Computed values

r²SCAN predicts that Ca1 Si2 Sr4 [#15] has a density of 2.92 g/cm³, an energy above competing phases of 64 meV/atom, a cohesive energy of 3.03 eV/atom and a states at Fermi level of 0.16 per eV per atom.
r²SCAN+rVV10 predicts that Mg3 Ni1 Sb1 [#129] has an energy of formation of -0.18 eV/atom.
HSEsol predicts that perovskite BaZrS$_{3}$ has a volume of 23.7 Å³/atom.
r²SCAN gives Ba2 Be1 O5 Sr2 [#19] an energy of formation of -2.85 eV/atom.
AFQMC on the volume (with the RPA's size correction) predicts that Cs2Te [Fm-3m] has a volume by AFQMC of 57.93 Å³ per atom, a correction by AFQMC to the volume of -0.1 % and a bulk modulus by AFQMC of 12 GPa.
r²SCAN gives CuGaAl2O5 [P21/m] a net moment of 0.00 μB/atom.
r²SCAN+U predicts that H1 Mn1 Ni1 O6 Te1 [#4] has a density of 5.68 g/cm³.
r²SCAN+rVV10 predicts that Bi2 Mo3 O12 [#14] has a density of 6.37 g/cm³, an energy above competing phases of -6 meV/atom and a cohesive energy of 5.32 eV/atom. As measured, it has a density of 6.07 g/cm³ (288 K).
r²SCAN gives Co3Pt7 [C2/m] a density of 17.98 g/cm³, an energy above competing phases of 24 meV/atom, a cohesive energy of 5.52 eV/atom and a states at Fermi level of 0.84 per eV per atom.
r²SCAN gives Ba4 Ni2 O7 [#12] an energy of formation of -2.21 eV/atom.
r²SCAN predicts that Ga1 In2 Mg1 [#123] has a density of 6.04 g/cm³, an energy above competing phases of 74 meV/atom, a cohesive energy of 2.37 eV/atom and a states at Fermi level of 0.33 per eV per atom.
r²SCAN+rVV10 predicts that Ni1 S5 Ti1 Y1 [#146] (remark: the magnetic order is undecided) has a net moment of 0.02 μB/atom.
r²SCAN gives N5 Sc3 W1 [#1] a net moment of 0.00 μB/atom.
r²SCAN+rVV10 predicts that the (110) surface of CsTaSeS2 [Cmc21] has a surface energy of 0.24 J/m2.
r²SCAN predicts that Al1 B1 Co1 [#62] has a density of 5.57 g/cm³, an energy above competing phases of 70 meV/atom, a cohesive energy of 5.13 eV/atom and a states at Fermi level of 0.38 per eV per atom.
r²SCAN predicts that Cu1 Fe2 Zr1 [#160] has a net moment of 0.00 μB/atom.
r²SCAN+U gives Li5 Ni6 O9 [#1] a volume of 8.7 Å³/atom.
r²SCAN predicts that Ba3Mo2As4 [P-43m] has an energy of formation of -0.77 eV/atom.
r²SCAN gives the (101) Nb2 Ta1 surface [#139] a surface energy of 2.52 J/m2.
r²SCAN predicts that the (001) As2 Ba3 Mn2 Te2 surface [#139] (remark: may be polar) has a surface energy of 1.31 J/m2.
r²SCAN+rVV10 predicts that In1 Te1 Zn1 [#62] has a net moment of 0.00 μB/atom.
r²SCAN predicts that O1 Zn3 [#5] has an energy of formation of -0.79 eV/atom.
r²SCAN+rVV10 predicts that RuNb2O7 [C2/m] has an energy of formation of -2.32 eV/atom.
r²SCAN+rVV10 gives At3 O4 P1 [#60] an energy of formation of -1.12 eV/atom.
r²SCAN predicts that C1 Nb3 [#12] has an energy of formation of -0.40 eV/atom.
r²SCAN+rVV10 predicts that Zr3O7 [P-1] has an energy of formation of -3.38 eV/atom.
r²SCAN gives MgHfAl [Pmmn] a density of 6.35 g/cm³, an energy above competing phases of 35 meV/atom, a cohesive energy of 4.17 eV/atom and a states at Fermi level of 0.49 per eV per atom.
r²SCAN predicts that Ge2 Si1 [#164] has a density of 4.40 g/cm³, an energy above competing phases of 9 meV/atom and a cohesive energy of 4.13 eV/atom.
r²SCAN+rVV10 gives Mo2 Se5 [#12] an energy of formation of -0.56 eV/atom.
r²SCAN+rVV10 predicts that N2 O7 Pt1 [#77] has a density of 4.24 g/cm³, an energy above competing phases of 67 meV/atom and a cohesive energy of 3.85 eV/atom.
r²SCAN+rVV10 gives Ag4 P3 [#148] an energy of formation of 0.18 eV/atom.
r²SCAN predicts that the (110) surface of B2 CoGa [Pm-3m] has a work function of 4.85 eV.